Calculated properties

| formula | space group | system | functional | lowest zone-centre optic mode frequency (negative when imaginary) [cm⁻¹] |
|---|---|---|---|---|
| tetragonal ordered Sc$_{0.8}$Al$_{0.2}$N | I4/mmm, tetragonal | at 5 GPa | PBE | 45.95 |